Calculated properties

ordered Ta0.5Nb0.5B2 (space group #71) by HSE06 -> theoretical band gap 0.00 eV
NiPtBi3 (space group P21/m), +0.75% uniaxial strain along [001] by HSE06 -> theoretical band gap 0.00 eV
InAuNi2 (space group #131) by r²SCAN -> theoretical band gap 0.00 eV
fluorosilane (SiH3F) (space group #14) by HSE12s -> theoretical band gap 7.75 eV
Ti2SrCaO6 (space group #121), at 4 gigapascals by evGW@r2SCAN -> theoretical band gap 4.70 eV
KRuAlH6 (space group P312) by evGW0@PBEsol -> theoretical band gap 3.60 eV
Cu3RuNi (space group #44), shear strain of +2.25% between the [010] and [100] directions by r2SCAN+rVV10 -> theoretical band gap 0.00 eV
AgCaTeBr (space group #166) by HSE06+D3 -> theoretical band gap 2.59 eV
Sc2PbZrO6 (space group R3) by QSGW -> theoretical band gap 5.33 eV
C8H12O4 (space group #2) by DD-RSH-CAM -> theoretical band gap 8.04 eV
SnCaS2 (space group #123) by HSE06 -> theoretical band gap 0.00 eV
Ca3SbBrCl2 (space group P4/mmm) by HSE06 -> theoretical band gap 2.58 eV